Calculated properties

Crystal; Space group; Theory; Result; lab value
K1 Np1 S3 Zn1; Cmcm, #63; r2SCAN+rVV10 shifted to the HSE06 gap; "refractive index in the long-wavelength limit 2.31; high-frequency relative permittivity 5.35; refractive index at 589 nm 2.49; long-wavelength Δn 0.383; birefringence at a wavelength of 589 nm 0.591; lowest photon energy with direct absorption coefficient α_dir ≥ 1 μm⁻¹ 1.81 eV"; -
Hf1 S1 Se1; P21/m, #11; r2SCAN+rVV10 shifted to the HSE06 gap; "refractive index in the long-wavelength limit 2.94; high-frequency relative permittivity 8.64; refractive index at 589 nm 3.56; long-wavelength Δn 0.453; birefringence at a wavelength of 589 nm 0.769; lowest photon energy with direct absorption coefficient α_dir ≥ 1 μm⁻¹ 2.33 eV"; Hf1 S1 Se1 (CdI2 type, P-3m1): electronic permittivity = 9.8 (in the basal plane, 298 K, infrared reflectance)
Cr1 Ga1 Ni1 O4; Imma, #74; r2SCAN+U shifted to the HSE06 gap; "refractive index in the long-wavelength limit 2.02; high-frequency relative permittivity 4.09; refractive index at 589 nm 2.06; long-wavelength Δn 0.035; birefringence at a wavelength of 589 nm 0.039; V_d 34"; -
In1 La2 O7 Sb1; Imma, #74; r2SCAN shifted to the HSE06 gap; "refractive index in the long-wavelength limit 1.98; high-frequency relative permittivity 3.93; refractive index at 589 nm 2.02; long-wavelength Δn 0.001; birefringence at a wavelength of 589 nm 0.002; V_d 37"; -
Ca9 F14 O2; P-3, #147; r2SCAN shifted to the HSE06 gap; "refractive index in the long-wavelength limit 1.50; high-frequency relative permittivity 2.25; refractive index at 589 nm 1.51; long-wavelength Δn 0.010; birefringence at a wavelength of 589 nm 0.011; V_d 74"; -
Ag2 S2 Se2 Si1 Sr1; C2, #5; r2SCAN shifted to the HSE06 gap; "refractive index in the long-wavelength limit 2.47; high-frequency relative permittivity 6.08; refractive index at 589 nm 2.64; long-wavelength Δn 0.164; birefringence at a wavelength of 589 nm 0.210; lowest photon energy with direct absorption coefficient α_dir ≥ 1 μm⁻¹ 2.74 eV"; -
Na3 Pr2 Se6 Tm1; C2/m, #12; r2SCAN+rVV10 shifted to the HSE06 gap; "refractive index in the long-wavelength limit 2.39; high-frequency relative permittivity 5.69; refractive index at 589 nm 2.56; long-wavelength Δn 0.139; birefringence at a wavelength of 589 nm 0.190; V_d 9.8"; -
Ac1 F1 I2; R3m, #160; r2SCAN+rVV10 shifted to the HSE06 gap; "refractive index in the long-wavelength limit 2.01; high-frequency relative permittivity 4.03; refractive index at 589 nm 2.06; long-wavelength Δn 0.055; birefringence at a wavelength of 589 nm 0.061; V_d 25"; -
S4 Sc2 Zn1; Fd-3m, #227; r2SCAN shifted to the HSE06 gap; "refractive index in the long-wavelength limit 2.54; high-frequency relative permittivity 6.45; refractive index at 589 nm 2.73; lowest photon energy with direct absorption coefficient α_dir ≥ 1 μm⁻¹ 2.71 eV; calculated energy difference ΔE (absorption onset minus band gap) 1.15 eV; lowest photon energy with direct absorption coefficient α_dir ≥ 10 μm⁻¹ 3.43 eV"; -
CeGdS3; Pnma; r2SCAN shifted to the HSE06 gap; "refractive index in the long-wavelength limit 2.61; high-frequency relative permittivity 6.79; refractive index at 589 nm 2.64; long-wavelength Δn 0.113; birefringence at a wavelength of 589 nm 0.136; lowest photon energy with direct absorption coefficient α_dir ≥ 1 μm⁻¹ 1.68 eV"; -
C9H9NO2; P-1, #2; r2SCAN+rVV10 shifted to the HSE06 gap; "refractive index in the long-wavelength limit 1.78; high-frequency relative permittivity 3.17; refractive index at 589 nm 1.83; long-wavelength Δn 0.405; birefringence at a wavelength of 589 nm 0.457; V_d 21"; -
Rb1 Se2 Tb1; R-3m, #166; r2SCAN+rVV10 shifted to the HSE06 gap; "refractive index in the long-wavelength limit 2.26; high-frequency relative permittivity 5.12; refractive index at 589 nm 2.40; long-wavelength Δn 0.107; birefringence at a wavelength of 589 nm 0.147; V_d 11"; -
Bi1 Ga1 O5 Zr1; C2/c, #15; r2SCAN shifted to the HSE06 gap+SOC; "refractive index in the long-wavelength limit 2.24; high-frequency relative permittivity 5.01; refractive index at 589 nm 2.35; long-wavelength Δn 0.117; birefringence at a wavelength of 589 nm 0.130; V_d 13"; -
lanthanum oxyselenide; P63/mmc, #194; r2SCAN shifted to the HSE06 gap; "refractive index in the long-wavelength limit 2.23; high-frequency relative permittivity 4.97; refractive index at 589 nm 2.31; long-wavelength Δn 0.062; birefringence at a wavelength of 589 nm 0.067; V_d 21"; -
O6 Sr1 Ti2 Zn1; C2/c, #15; r2SCAN shifted to the HSE06 gap; "refractive index in the long-wavelength limit 1.90; high-frequency relative permittivity 3.61; refractive index at 589 nm 1.94; long-wavelength Δn 0.060; birefringence at a wavelength of 589 nm 0.066; V_d 31"; -
Al1 Ge1 Mn1 O5; Pnnm, #58; r2SCAN+U shifted to the HSE06 gap; "refractive index in the long-wavelength limit 1.78; high-frequency relative permittivity 3.17; refractive index at 589 nm 1.82; long-wavelength Δn 0.125; birefringence at a wavelength of 589 nm 0.136; V_d 28"; -
CoThF6; R-3; r2SCAN+U shifted to the HSE06 gap; "refractive index in the long-wavelength limit 1.50; high-frequency relative permittivity 2.24; refractive index at 589 nm 1.51; long-wavelength Δn 0.003; birefringence at a wavelength of 589 nm 0.003; V_d 76"; -
Na3Tl3SnCl8; R-3m; r2SCAN+rVV10 shifted to the HSE06 gap; "refractive index in the long-wavelength limit 1.91; high-frequency relative permittivity 3.63; refractive index at 589 nm 1.97; long-wavelength Δn 0.035; birefringence at a wavelength of 589 nm 0.039; V_d 21"; -
Br6 Ca3 Cd1 Cl2; C2/m, #12; r2SCAN+rVV10 shifted to the HSE06 gap; "refractive index in the long-wavelength limit 1.81; high-frequency relative permittivity 3.28; refractive index at 589 nm 1.85; long-wavelength Δn 0.027; birefringence at a wavelength of 589 nm 0.029; V_d 32"; -
yttrium orthoniobate; P2/c, #13; r2SCAN shifted to the HSE06 gap; "refractive index in the long-wavelength limit 2.10; high-frequency relative permittivity 4.42; refractive index at 589 nm 2.15; long-wavelength Δn 0.125; birefringence at a wavelength of 589 nm 0.137; V_d 36"; -
Al3 B4 O12 Tl1; R32, #155; r2SCAN shifted to the HSE06 gap; "refractive index in the long-wavelength limit 1.82; high-frequency relative permittivity 3.33; refractive index at 589 nm 1.86; long-wavelength Δn 0.100; birefringence at a wavelength of 589 nm 0.115; V_d 29"; -
Am1 Cr1 O6; C2, #5; r2SCAN+rVV10 shifted to the HSE06 gap; "refractive index in the long-wavelength limit 2.24; high-frequency relative permittivity 5.04; refractive index at 589 nm 2.39; long-wavelength Δn 0.432; birefringence at a wavelength of 589 nm 0.569; lowest photon energy with direct absorption coefficient α_dir ≥ 1 μm⁻¹ 2.52 eV"; -
C1 Se1 Y2; P63/mmc, #194; r2SCAN shifted to the HSE06 gap; "refractive index in the long-wavelength limit 3.30; high-frequency relative permittivity 10.9; refractive index at 589 nm 3.25; long-wavelength Δn 0.330; birefringence at a wavelength of 589 nm 0.500; lowest photon energy with direct absorption coefficient α_dir ≥ 1 μm⁻¹ 1.01 eV"; -
C4H8AgBF4S2; P-1; r2SCAN+rVV10 shifted to the HSE06 gap; "refractive index in the long-wavelength limit 1.72; high-frequency relative permittivity 2.94; refractive index at 589 nm 1.75; long-wavelength Δn 0.061; birefringence at a wavelength of 589 nm 0.075; V_d 32"; -